DFT results

crystal & space group & system & method & density of states within about 0.4 eV of the Fermi level [states/eV per atom] \\
\hline
vanadium sulfide V2S & P4/nmm, No. 129 & neutral antisite S on the vanadium sublattice (S(V)) (14-fold site), 24-atom host supercell & DFT-LDA & 0.762 \\
intermetallic Pd2Au5Ag & Pbam, No. 55 & neutral Au monovacancy (V(Au)) (site 2 of 3), 32-atom host supercell & r2SCAN meta-GGA & 0.337 \\
titanium niobium carbide TiNb2C2 & C2/c, No. 15 & substitutional Ag impurity at the Ti site (Ag(Ti)), 1 of 6 replaced & vdW-DF & 0.478 \\
intermetallic SrPt6Ga4 & P-6m2, No. 187 & substitutional Hg impurity at the Ga site (Hg(Ga)) (9-fold site), 1 of 12 replaced & DFT (PBEsol) & 0.344 \\
intermetallic Pt6PdSn & P4/mmm, No. 123 & neutral Pd monovacancy (V(Pd)), 32-atom host supercell & OFR2 & 0.992 \\
Fe2La2GeSi & P4mm, No. 99 & neutral Fe monovacancy (V(Fe)), 24-atom host supercell & r2SCAN meta-GGA & 0.828 \\
intermetallic CaYAuSn & F-43m, No. 216 & substitutional Zr impurity at the Ca site (Zr(Ca)), doped with 12.5% zirconium & HSE06 hybrid DFT & 0.363 \\
Mo3TiSe2Te6 & P3m1, No. 156 & substitutional S impurity at the Te site (S(Te)) (site 1 of 6), 1 of 18 replaced & HSE06 hybrid DFT & 0.136 \\
intermetallic LaNi2In & Pmma, No. 51 & substitutional Ag impurity at the In site (Ag(In)), 1 of 8 replaced & HSE06 hybrid DFT & 0.424 \\
Ti2PBi & P63/mmc & neutral H interstitial, 32-atom cell & DFT-LDA & 0.509 \\
Ca6AgGa5 & Cmmm & - & r2SCAN+rVV10 & 0.441 \\
zirconium rhodium copper silicide ZrRhCuSi2 & I-4m2, No. 119 & substitutional Au impurity at the Cu site (Au(Cu)), 1 of 5 replaced & DFT-LDA & 0.484 \\